First-principles data

transition-state theory on optB88-vdW//r²SCAN+rVV10 gives the reaction Mo(CO)6 → Mo(CO)5* + CO at a full inhibitor layer of octylphosphonic acid (bound by OctPO3H2 + OH* → PC8H18O3* + H2O; 4.1 per nm²) on amorphous SiO2 with 4.1 OH per nm² (1.45 nm² cell, gas at 10 Pa) (remark: not checked against measurements; from a constrained structure, not a true saddle; one patch of a glass that a learned potential made; the slab has a lower form; with estimated vibrations) a common logarithm of the forward reaction rate coefficient (per second, from the adsorbed state) at 250 °C of -48.0.